Simulation summary

- reaction Ru(Me-amd)2(CO)2* → Ru(CH3NC(CH3)NCH2)(Me-amd)(CO)2* + H* on Ru(10-15) precovered with 5.9 O per nm², 1.69 nm² cell, Me-amd: N,N'-dimethylacetamidinate: RPBE//rev-vdW-DF2 (remark: the layer rearranges into a higher form than its reference, and a lower one may exist; the search may have missed a lower arrangement of the layer; it binds differently on the clean surface) coverage-induced shift of the transition-state energy from its clean-surface value, both relative to the gas phase 2.41 eV
- amorphous In-Ga oxide (In:Ga = 1:5), Ga atom (bonded to 4 O; 3.44 Å from the defect) at an O vacancy holding one H (charge +1; as H on metal; the missing O was bonded to 3 Ga; nearest metals Ga at 1.7 Å, Ga at 2.1 Å, Ga at 2.2 Å, Ga at 3.4 Å and Ga at 3.6 Å): r2SCAN meta-GGA (remark: not checked against measurements; a learned potential made the glass; the structure isn't a minimum in HSE06; without the cell's charged background, about 0.2 eV higher per unit of positive charge; with the core hole its sign may differ) initial-state Ga 1s binding energy relative to the average for gallium in the defect-free film -0.19 eV, initial-state chemical shift of the Ga 1s XPS binding energy from the same atom's defect-free value 0.09 eV
- hydroxylated rutile SnO2(110), with 4.7 terminal OH and 4.7 bridging OH per nm², etch step *Sn + *OH + HF(g) + HF(g) → *Sn-F + HF(g) + H2O(g) (HF turning OH into H2O, with a second HF as the proton's relay), in-plane cell area of 1.29 nm²: r2SCAN+rVV10 (remark: sensitive to the slab's thickness; so low a frequency is only rough) lower-bound value of the transition structure's imaginary frequency 155 cm-1
- cubic diamond (C), substitutional S dopant paired with a substitutional Mg dopant, lowest-energy configuration for each charge state: HSE06 hybrid DFT (remark: the spin is unsure) lowest principal value of the force dipole tensor at defect charge q = +2, Fermi level at the top of the valence band (positive when it dilates the crystal) 30.3 eV, intermediate principal value of the elastic dipole tensor (positive = expansive) for charge state +2, Fermi level at the VBM 57.6 eV, largest eigenvalue of the defect force-dipole tensor at charge +2, with the Fermi level at the valence band edge (positive when the defect expands the lattice) 57.6 eV
- the aqueous reaction H3PO4 + Ta(O)(OH)2(NHTa(O)(OH)2) → Ta(O)(OH)2(OP(O)(OH)2) + Ta(O)(OH)2(NH2), undissociated molecules at 1 mol/L in pure water, no explicit solvent: ωB97M-V/C-PCM//B3LYP-D4 (remark: checked against only a few measurements) Gibbs free energy change for the reaction at 25 °C -46.8 kJ/mol
- TS3 (aq.) of Si-N hydrolysis in cluster Si(OH)₃-NHSi(NH₂)₃ modelling Si3N4 under acid, H₃O⁺, 3 further explicit waters, etchant at 1 mol/L, associative path; at this point: Si-N breaks: ωB97M-V/SMD//B3LYP-D4 WBI of the Si–N bond to the leaving group 0.21, partial charge on the central Si from IAO population analysis 1.89 e, intrinsic atomic orbital (IAO) charge of the departing nitrogen -0.98 e
- In_2 cluster on the clean GaAs(110) surface, putative global minimum, unreacted with the surface: r2SCAN+rVV10 (remark: this method missed its lab check; the flat form isn't level) energy gain per atom on clustering of isolated adatoms (positive if clustering is favourable) 0.13 eV, ΔE for detaching one adatom to infinite separation on the surface 0.25 eV, binding energy per atom relative to free atoms (positive = bound) 2.20 eV
- ZrN [Fm3̄m], compressive loading in the [110] direction, uniaxial stress state: r2SCAN meta-GGA (remark: past the first instability in r2SCAN) transverse strain along [001] at 22% compressive strain -0.4 %, transverse strain along [001] at 24% compressive strain -0.1 %, transverse strain along [001] at 26% compressive strain 0.8 %, transverse strain along [001] at 28% compressive strain 1.6 %, transverse strain along [001] at 28.5% compressive strain 1.9 %, transverse strain along [001] at 29% compressive strain 2.1 %
- TMS-functionalized SiO₂(101) (α-cristobalite, 2.4 OTMS and 2.4 OH per nm²), band of the symmetric C-H stretch of CH3 bonded to Si (5 modes per cell) at the reacting site after the step O-H* + SiMe3(NMe2) → O-SiMe3* + HNMe2, simulation cell of 1.6 nm²: rev-vdW-DF2 (remark: not checked against measurements; one of several forms of this termination; the product may have lower forms) infrared band strength per cell for out-of-plane polarisation 8.1 km/mol
- tellurobismuthite (Bi₂Te₃), Nb-for-Bi substitution: r2SCAN+rVV10 with HSE06 band edges (remark: a further charge may be stable; this method missed its lab check) maximum stable charge state, q_max 2 e
- In-doped layered hexagonal Zn₀.₆₇Mg₀.₃₃O with charge-compensating cation vacancies (In on 12.5%, vacancies on 6.25% of cation sites), layers held flat, fully relaxed, single Zn₂₃Mg₁₆In₆O₄₈ SQS: DFT-LDA (remark: not checked against measurements) unit-cell parameter a 3.457 angstrom, c lattice parameter 4.337 angstrom
- hydroxylated bixbyite In2O3(111), with 3.4 bridging OH per nm², Ga atom (in C2H6Ga; bonded to 2 C, and to 2 O of the surface) of the adsorbed product of the step O-H* + GaMe3 → O-GaMe2* + CH4, coverage 0.56 per nm²: r2SCAN+rVV10 (remark: the product may have lower forms) shortest Ga-C bond distance 1.95 angstrom, longest Ga–C bond 1.97 angstrom, minimum Ga–O bond distance to the substrate 1.92 angstrom, longest Ga–O(surf) bond length 1.98 angstrom, height relative to the topmost heavy atom of the surface before adsorption 1.4 angstrom